When BaRh2Sn [P63/mmc] is calculated with r²SCAN, the states at the Fermi level per eV per atom of its element (Ba 5d) is 0.17, the states at the Fermi level per eV per atom of its element (Rh 4d) is 0.84, the states at the Fermi level per eV per atom of its element (Sn 5s) is 0.030 and the states at the Fermi level per eV per atom of its element (Sn 5p) is 0.51.

When Sc2Se2S [Immm] is calculated with r²SCAN, the field gradient Vzz (S) is -3.97 ×10²¹ V/m², the field gradient's asymmetry (S) is 0.44, the quadrupole coupling size (S) is 6.66 MHz and the highest NQR line (S) is 3.44 MHz.

We ran r²SCAN on Pt3Ni7 [Pmm2] and found that its resistivity times mean free path along worst axis is 10.1 ×10⁻¹⁶ Ω m² and its spin polarisation of current is 36 %.

We ran r²SCAN on CuNi3Se8 [C2/m] and found that its unscreened plasma energy of free electrons is 3.30 eV, its least unscreened plasma energy over polarisations is 3.18 eV, its lowest plasmon is 20.63 eV, its plasmonic quality −ε1/ε2 at 633 nm is 0.38, its sunlight absorbed by an opaque piece is 38 % and its daylight through a 10 nm film is 23 %.